Simulation summary

crystal	theory	remark	result
amorphous InGeTeS (atomic ratio In:Ge:Te:S = 9:47:14:30)	r²SCAN	a learned potential made the glass	static dielectric constant 26.216
amorphous Ga38Sn33In29 oxide	r2SCAN+rVV10	a learned potential made the glass	vibrational specific heat (harmonic, T = 500 K) 0.473 J/g·K; vibrational specific heat (harmonic, T = 600 K) 0.488 J/g·K
amorphous Sr39Al33Sc19Si9 oxide	HSE	a learned potential made the glass	calculated band gap E_g including band-tail states 4.958 eV
amorphous Si26Zr7.3O66.7	r2SCAN+rVV10	a learned potential made the glass	ion-clamped dielectric constant 2.56; static dielectric constant 5.92